Computed values

trigonal TaMo2O8 in P-3m1
functional: r2SCAN+rVV10
computed VBM–CBM gap: 0.0 eV

hexagonal CaMnPH in P63mc, constrained to the CaCdPH lattice
functional: GGA-PBEsol
total magnetic moment per atom: 1.2 μ_B/atom

KAlO2 in Pbca, +1.6% biaxial strain in the (001) plane
functional: HLE16
CBM effective mass: 0.53 m_e

orthorhombic SrCaPb2Te4 in Imma, Imma ordering, 46% unlike pairs
functional: PET-OMat-S (machine-learned potential)
E_f: -1.0 eV per atom